{"compound": "rutile tin(IV) oxide", "system": "Fe interstitial (Fe_i), defect density 1e20 cm-3, +3 charge state, 5 unpaired spins, electron-phonon scattering not included", "method": "r2SCAN + T-matrix and Boltzmann transport", "remark": "this method missed its lab check on dopants that give free carriers; the defect's scattering is probably a little low; leaves out scattering by the defect's spin or reorientation", "lattice thermal conductivity at 300 K (perpendicular to c) [W/(m K)]": 22.1, "lattice thermal conductivity at 300 K (along c) [W/(m K)]": 35.1}
{"compound": "4H-carborundum", "space_group": "P6_3mc", "system": "Fe interstitial (Fe_i), 4H, q = -2, without phonon-carrier scattering, n_def = 1×10²⁰ cm⁻³", "method": "HSE06 (partly with r2SCAN force constants) + T-matrix and Boltzmann transport", "remark": "the same calculation in r2SCAN missed its lab check on dopants that give free carriers; the defect's scattering is probably a little low; from a small supercell, whose images affect the defect strongly", "lattice thermal conductivity at 300 K (perpendicular to c) [W/(m K)]": 216, "lattice thermal conductivity at 300 K (along c) [W/(m K)]": 190}
{"compound": "rock-salt magnesium monoxide", "system": "vanadium at the Mg position, neutral defect with 3 unpaired electrons, concentration 1 × 10²⁰ cm⁻³", "method": "HSE06 (partly with r2SCAN force constants) + T-matrix and Boltzmann transport", "remark": "the same calculation in r2SCAN missed its lab check; leaves out scattering by the defect's spin or reorientation", "lattice thermal conductivity at 300 K (with only the defect's mass change) [W/(m K)]": 48.7, "lattice thermal conductivity at 300 K (with only the defect's force-constant change) [W/(m K)]": 53.0}
{"compound": "beta-gallia", "system": "P at the O position (P_O), 3-coordinated O site shared by two Ga tetrahedra, net charge -1, phosphorus shifted off the lattice site, phonon–carrier scattering omitted, N_defect = 1×10^20 cm^-3, orientation-averaged", "method": "PBEsol (partly with r2SCAN force constants) + T-matrix and Boltzmann transport", "remark": "the same calculation in r2SCAN missed its lab check on dopants that give free carriers; the defect's scattering is probably a little low", "lattice thermal conductivity at 300 K (free paths limited by boundaries to 20 nm) [W/(m K)]": 4.82, "lattice thermal conductivity at 300 K (free paths limited by boundaries to 100 nm) [W/(m K)]": 7.32, "lattice thermal conductivity at 300 K (free paths limited by boundaries to 1000 nm) [W/(m K)]": 10.8}
{"compound": "w-aluminium nitride", "system": "As interstitial (As_i), 1E20 defects/cc, defect charge -1, free-carrier scattering off", "method": "HSE06 (partly with r2SCAN force constants) + T-matrix and Boltzmann transport", "remark": "the same calculation in r2SCAN missed its lab check on dopants that give free carriers; the defect's scattering is probably a little low; rough, as a distortion around the defect is nearly unstable", "lattice thermal conductivity at 300 K (perpendicular to c) [W/(m K)]": 67.4, "lattice thermal conductivity at 300 K (along c) [W/(m K)]": 80.8}
{"compound": "BN", "space_group": "F-43m", "system": "H on N's site, charge -2, H relaxed off the site, like an interstitial beside a vacancy, no free-carrier scattering, 1e20 defects/cm³", "method": "r2SCAN + T-matrix and Boltzmann transport", "remark": "this method missed its lab check on dopants that give free carriers", "lattice thermal conductivity at 300 K (with only the defect's mass change) [W/(m K)]": 716}
{"compound": "zinc-blende AlAs", "space_group": "F-43m", "system": "P on Al's site, charge +2, no free-carrier scattering, 1e20 defects/cm³", "method": "HSE06 (partly with r2SCAN force constants) + T-matrix and Boltzmann transport", "remark": "the same calculation in r2SCAN missed its lab check on dopants that give free carriers; the defect's scattering is probably a little low", "lattice thermal conductivity at 300 K (free paths limited by boundaries to 20 nm) [W/(m K)]": 7.74, "lattice thermal conductivity at 300 K (free paths limited by boundaries to 100 nm) [W/(m K)]": 18.6, "lattice thermal conductivity at 300 K (free paths limited by boundaries to 1000 nm) [W/(m K)]": 39.4}
{"compound": "cubic indium sesquioxide", "system": "H interstitial (H_i), 1E20 defects/cc, defect charge +1, free-carrier scattering off", "method": "HSE06 (partly with r2SCAN force constants) + T-matrix and Boltzmann transport", "remark": "the same calculation in r2SCAN missed its lab check on dopants that give free carriers; the defect's scattering is probably a little low", "lattice thermal conductivity at 300 K (free paths limited by boundaries to 20 nm) [W/(m K)]": 3.65, "lattice thermal conductivity at 300 K (free paths limited by boundaries to 100 nm) [W/(m K)]": 5.97, "lattice thermal conductivity at 300 K (free paths limited by boundaries to 1000 nm) [W/(m K)]": 9.88}
{"compound": "ZnInGaO4", "space_group": "R3m", "system": "Ge on Zn's site, ordered model, charge +2, no free-carrier scattering, 1e20 defects/cm³, averaged over directions", "method": "PBEsol (partly with r2SCAN force constants) + T-matrix and Boltzmann transport", "remark": "the same calculation in r2SCAN missed its lab check on dopants that give free carriers; the defect's scattering is probably a little low; the real, disordered material conducts heat much less well", "lattice thermal conductivity at 300 K (with only the defect's force-constant change) [W/(m K)]": 20.0}
{"compound": "α-gallium mononitride", "system": "Zn interstitial (Zn_i), direction-averaged, q = +2, n_def = 1e20 cm⁻³, carrier-phonon scattering not included", "method": "HSE06 (partly with r2SCAN force constants) + T-matrix and Boltzmann transport", "remark": "the same calculation in r2SCAN missed its lab check on dopants that give free carriers; the defect's scattering is probably a little low", "lattice thermal conductivity at 300 K (free paths limited by boundaries to 20 nm) [W/(m K)]": 14.2, "lattice thermal conductivity at 300 K (free paths limited by boundaries to 100 nm) [W/(m K)]": 27.7, "lattice thermal conductivity at 300 K (free paths limited by boundaries to 1000 nm) [W/(m K)]": 50.8}
{"compound": "α-aluminium oxide", "space_group": "R-3c", "system": "As at the O position (As_O), q = +5, As relaxed off-site to a vacancy–interstitial-like geometry, no electron–phonon scattering, isotropic average", "method": "r2SCAN + T-matrix and Boltzmann transport", "remark": "this method missed its lab check on dopants that give free carriers; the defect's scattering is probably a little low; rough, as it's largely extrapolated to long waves", "lattice thermal conductivity at 300 K (1e21 defects/cm³) [W/(m K)]": 7.78}
{"compound": "c-boron monophosphide", "system": "Ta at the B position (Ta_B), off-centre Ta configuration with q = +2, phonon–electron scattering omitted", "method": "HSE06 (partly with r2SCAN force constants) + T-matrix and Boltzmann transport", "remark": "the same calculation in r2SCAN missed its lab check on dopants that give free carriers; rough, as it's largely extrapolated to long waves; from a small supercell, whose images affect the defect strongly", "lattice thermal conductivity at 300 K (1e21 defects/cm³) [W/(m K)]": 27.0}
{"compound": "wurtzite InN", "space_group": "P63mc", "system": "interstitial H, charge +1, no free-carrier scattering, 1e20 defects/cm³, averaged over directions", "method": "r2SCAN + T-matrix and Boltzmann transport", "remark": "this method missed its lab check on dopants that give free carriers; the defect's scattering is probably a little low; rough, as an atom is too loosely held to be harmonic", "lattice thermal conductivity at 300 K (free paths limited by boundaries to 20 nm) [W/(m K)]": 10.1, "lattice thermal conductivity at 300 K (free paths limited by boundaries to 100 nm) [W/(m K)]": 22.4, "lattice thermal conductivity at 300 K (free paths limited by boundaries to 1000 nm) [W/(m K)]": 41.5}
{"compound": "diamond-cubic Ge", "space_group": "Fd-3m", "system": "interstitial Li, charge +1, no free-carrier scattering, 1e20 defects/cm³", "method": "r2SCAN + T-matrix and Boltzmann transport", "remark": "this method missed its lab check on dopants that give free carriers", "lattice thermal conductivity at 300 K (free paths limited by boundaries to 20 nm) [W/(m K)]": 7.65, "lattice thermal conductivity at 300 K (free paths limited by boundaries to 100 nm) [W/(m K)]": 16.9, "lattice thermal conductivity at 300 K (free paths limited by boundaries to 1000 nm) [W/(m K)]": 32.2}
{"compound": "m-hafnium dioxide", "system": "Ca at the Hf position (Ca_Hf), direction-averaged, q = -2, n_def = 1e20 cm⁻³, carrier-phonon scattering not included", "method": "r2SCAN + T-matrix and Boltzmann transport", "remark": "this method missed its lab check on dopants that give free carriers; the defect's scattering is probably a little low; the host's anharmonic force constants fit less well than usual", "lattice thermal conductivity at 300 K (free paths limited by boundaries to 20 nm) [W/(m K)]": 4.84, "lattice thermal conductivity at 300 K (free paths limited by boundaries to 100 nm) [W/(m K)]": 7.40, "lattice thermal conductivity at 300 K (free paths limited by boundaries to 1000 nm) [W/(m K)]": 10.3}
{"compound": "zinc-blende InAs", "space_group": "F-43m", "system": "Sb on In's site, charge +2, no free-carrier scattering, 1e20 defects/cm³", "method": "r2SCAN + T-matrix and Boltzmann transport", "remark": "this method missed its lab check on dopants that give free carriers; the defect's scattering is probably a little low; the host's gap nearly or wholly closes in this functional", "lattice thermal conductivity at 300 K (with only the defect's force-constant change) [W/(m K)]": 19.3}
{"compound": "zinc-blende indium monophosphide", "space_group": "F-43m", "system": "I at the P position (I_P), q = +2, without phonon-carrier scattering", "method": "PBEsol (partly with r2SCAN force constants) + T-matrix and Boltzmann transport", "remark": "the same calculation in r2SCAN missed its lab check on dopants that give free carriers; the defect's scattering is probably a little low", "lattice thermal conductivity at 300 K (1e17 defects/cm³) [W/(m K)]": 50.5, "lattice thermal conductivity at 300 K (1e18 defects/cm³) [W/(m K)]": 46.0, "lattice thermal conductivity at 300 K (1e19 defects/cm³) [W/(m K)]": 31.9, "lattice thermal conductivity at 300 K (1e20 defects/cm³) [W/(m K)]": 16.4, "lattice thermal conductivity at 300 K (1e21 defects/cm³) [W/(m K)]": 7.08}
{"compound": "zinc-blende ZnSe", "system": "Sn at the Zn position (Sn_Zn), 1E20 defects/cc, defect charge +2, free-carrier scattering off", "method": "HSE06 (partly with r2SCAN force constants) + T-matrix and Boltzmann transport", "remark": "the same calculation in r2SCAN missed its lab check on dopants that give free carriers; the defect's scattering is probably a little low; the change in the bonds probably reaches beyond the atoms calculated", "lattice thermal conductivity at 300 K (free paths limited by boundaries to 20 nm) [W/(m K)]": 3.41, "lattice thermal conductivity at 300 K (free paths limited by boundaries to 100 nm) [W/(m K)]": 6.45, "lattice thermal conductivity at 300 K (free paths limited by boundaries to 1000 nm) [W/(m K)]": 10.6}
{"compound": "zinc-blende Ge0.5Si0.5", "system": "Re at the Si position (Re_Si), ordered structure, -1 charge state, electron-phonon scattering neglected", "method": "r2SCAN + T-matrix and Boltzmann transport", "remark": "this method missed its lab check on dopants that give free carriers; the real, disordered material conducts heat much less well", "lattice thermal conductivity at 300 K (1e17 defects/cm³) [W/(m K)]": 126, "lattice thermal conductivity at 300 K (1e18 defects/cm³) [W/(m K)]": 116, "lattice thermal conductivity at 300 K (1e19 defects/cm³) [W/(m K)]": 82.7, "lattice thermal conductivity at 300 K (1e20 defects/cm³) [W/(m K)]": 38.9, "lattice thermal conductivity at 300 K (1e21 defects/cm³) [W/(m K)]": 13.0}
{"compound": "diamond cubic elemental silicon", "space_group": "Fd-3m", "system": "Co on a lattice site (Co_Si), neutral charge state with 1 unpaired electron", "method": "r2SCAN + T-matrix and Boltzmann transport", "remark": "this method missed its lab check; leaves out scattering by the defect's spin or reorientation; rough, as it's largely extrapolated to long waves; rough, as its electronic state depends on the k-points", "lattice thermal conductivity at 300 K (1e21 defects/cm³) [W/(m K)]": 10.7}
{"compound": "baddeleyite (zirconium oxide)", "system": "Al at the Zr position (Al_Zr), defects of charge -1, no scattering by free electrons or holes, mean over crystal directions", "method": "r2SCAN + T-matrix and Boltzmann transport", "remark": "this method missed its lab check on dopants that give free carriers; the defect's scattering is probably a little low; the host's anharmonic force constants fit less well than usual", "lattice thermal conductivity at 300 K (1e17 defects/cm³) [W/(m K)]": 10.8, "lattice thermal conductivity at 300 K (1e18 defects/cm³) [W/(m K)]": 10.8, "lattice thermal conductivity at 300 K (1e19 defects/cm³) [W/(m K)]": 10.6, "lattice thermal conductivity at 300 K (1e20 defects/cm³) [W/(m K)]": 9.46, "lattice thermal conductivity at 300 K (1e21 defects/cm³) [W/(m K)]": 5.80}
{"compound": "zinc-blende gallium monophosphide", "system": "Mo at the Ga position (Mo_Ga), defect density 1e20 cm-3, +1 charge state, 2 unpaired spins, electron-phonon scattering not included", "method": "r2SCAN + T-matrix and Boltzmann transport", "remark": "this method missed its lab check on dopants that give free carriers; the defect's scattering is probably a little low; leaves out scattering by the defect's spin or reorientation", "lattice thermal conductivity at 300 K (with only the defect's force-constant change) [W/(m K)]": 69.8}
{"compound": "gallium monoarsenide", "system": "Br-on-As substitution, net charge +2 per defect, number density 1 x 10^20/cm^3, scattering by free charge carriers excluded", "method": "r2SCAN + T-matrix and Boltzmann transport", "remark": "this method missed its lab check on dopants that give free carriers", "lattice thermal conductivity at 300 K (with only the defect's mass change) [W/(m K)]": 42.5}